DFT results

r2SCAN+rVV10 predicts that Bi2CaSe4 (I-4m2, tetragonal) has a density of 6.39 g/cm³ and a cohesive energy of 3.45 eV/atom.
In the lab, SnSb (Fm-3m) shows a density of 6.94 g/cm³ (B1). r²SCAN predicts that NaCl-type SnSb has a density of 6.92 g/cm³, a cohesive energy of 2.88 eV/atom and a states at Fermi level of 0.376 per eV per atom.
Measurements on NaSbO3 (R-3) find a density of 4.82 g/cm³ (brizziite, specific gravity). r²SCAN gives ilmenite NaSbO3 (R-3) a density of 4.94 g/cm³, an energy above competing phases of -86 meV/atom and a cohesive energy of 4.22 eV/atom.
GGA-PBEsol gives IrCa4Li3N4 (Cmmm, orthorhombic) a density of 3.86 g/cm³ and a states at Fermi level of 0.07 per eV per atom.
r2SCAN+rVV10 gives Ta4SrO11 (P6_322, hexagonal) a density of 7.87 g/cm³, an energy above competing phases of -11 meV/atom and a cohesive energy of 7.43 eV/atom.
r²SCAN gives Lu6(BO3)4(CO3)2(C2O4) (C2/c) a density of 5.31 g/cm³, an energy above competing phases of 51 meV/atom and a cohesive energy of 6.78 eV/atom.
r²SCAN predicts that SnTl3Ba2 (P3m1, trigonal) has a density of 7.67 g/cm³, an energy above competing phases of 31 meV/atom, a cohesive energy of 2.80 eV/atom and a states at Fermi level of 0.60 per eV per atom.
r²SCAN gives RhPdBe2 (P4/mmm) a density of 8.72 g/cm³, a cohesive energy of 4.96 eV/atom and a states at Fermi level of 0.237 per eV per atom.
rev-vdW-DF2 predicts that Th5Pb2O12 (I4/mmm, tetragonal) has a density of 9.72 g/cm³ and an energy above competing phases of 14 meV/atom.
r2SCAN+rVV10 predicts that delafossite AgScO2 (R-3m) has a density of 5.63 g/cm³ and a cohesive energy of 5.80 eV/atom.
r²SCAN gives NiCoAs2 (Pnnm, orthorhombic) a density of 8.05 g/cm³, an energy above competing phases of 36 meV/atom, a cohesive energy of 4.01 eV/atom and a states at Fermi level of 0.47 per eV per atom.
vdW-DF3-opt2 predicts that Na2BeZnP2 (Ibam) has a density of 2.97 g/cm³ and an energy above competing phases of 30 meV/atom.
GGA-PBE predicts that Li2RuN (P6/mmm) has a density of 4.89 g/cm³, an energy above competing phases of 179 meV/atom, a cohesive energy of 3.94 eV/atom and a states at Fermi level of 0.50 per eV per atom.
r²SCAN gives HfTi3Os4 (Im-3m) a density of 14.72 g/cm³, an energy above competing phases of 40 meV/atom, a cohesive energy of 7.37 eV/atom and a states at Fermi level of 0.16 per eV per atom.
r2SCAN+rVV10 gives ZrHfBr4Cl2 (C2/m, monoclinic) a density of 4.73 g/cm³, an energy above competing phases of 31 meV/atom, a cohesive energy of 4.37 eV/atom and a states at Fermi level of 0.16 per eV per atom.
r²SCAN predicts that Li2Na2K2Te5 (Imm2, orthorhombic) has a density of 3.73 g/cm³, an energy above competing phases of 62 meV/atom and a cohesive energy of 2.64 eV/atom.
r²SCAN gives Nb7Zr (P4/mmm, tetragonal) a density of 8.28 g/cm³, a cohesive energy of 6.29 eV/atom and a states at Fermi level of 1.542 per eV per atom.
GGA-PBE gives LuMnFe2Be2 (Cmmm) a density of 7.89 g/cm³, an energy above competing phases of 109 meV/atom, a cohesive energy of 4.32 eV/atom and a states at Fermi level of 0.79 per eV per atom.
r²SCAN predicts that Pb3P4O13 (P-1) has a density of 5.70 g/cm³, an energy above competing phases of 0 meV/atom and a cohesive energy of 5.11 eV/atom.
GGA-PBEsol gives In3Pt4Pd2Y3 (P-3m1, trigonal) a density of 11.80 g/cm³ and a states at Fermi level of 0.47 per eV per atom.
r2SCAN+rVV10 gives K3SbSeS3 (R3c, rhombohedral) a density of 2.95 g/cm³, an energy above competing phases of 0 meV/atom and a cohesive energy of 3.25 eV/atom.
r²SCAN predicts that MoGeSi (I4/mmm, tetragonal) has a density of 7.20 g/cm³, an energy above competing phases of 233 meV/atom and a states at Fermi level of 0.27 per eV per atom.
GGA-PBE predicts that GaNbTi2B4 (P3m1, trigonal) has a density of 5.75 g/cm³, an energy above competing phases of 21 meV/atom, a cohesive energy of 6.51 eV/atom and a states at Fermi level of 0.23 per eV per atom.
optB86b-vdW gives PbTl2S2 (P-3m1, trigonal) a density of 7.77 g/cm³ and an energy above competing phases of 4 meV/atom.